Computed values

Crystal	Symmetry	System	Theory	Result
tetragonal Mn₂BiSrO₆(103) slab	I4mm, #107	-	r²SCAN+rVV10	surface energy 1.35 J/m²
hexagonal WCdN₂	P6₃mc, #186	-	r²SCANh	density 11.36 g/cm³; energy above competing phases 166 meV/atom
MgSnP2	I-42d	temperature: 300, grain: 20, mass of: Mg, mass: 112.4	Boltzmann equation in r²SCAN+rVV10, with Mg's mass set to 112.4	mean lattice thermal conductivity at 300 K by the Boltzmann equation in r2SCAN, with one element's mass changed 23.97 W/(m K); lattice thermal conductivity in its best direction at 300 K by the Boltzmann equation in r2SCAN, with one element's mass changed 25.45 W/(m K); lattice thermal conductivity in its worst direction at 300 K by the Boltzmann equation in r2SCAN, with one element's mass changed 23.23 W/(m K); ratio of the best direction's lattice thermal conductivity to the worst's at 300 K by the Boltzmann equation in r2SCAN, with one element's mass changed 1.10; mean lattice thermal conductivity with one isotope of each element at 300 K by the Boltzmann equation in r2SCAN, with one element's mass changed 26.61 W/(m K); mean width of the phonons, as a share of their frequency, at 300 K by the Boltzmann equation in r2SCAN, with one element's mass changed 0.40 %
tetragonal OsZr₄	I4/m, #87	-	r²SCAN	volume 20.9 Å³ per atom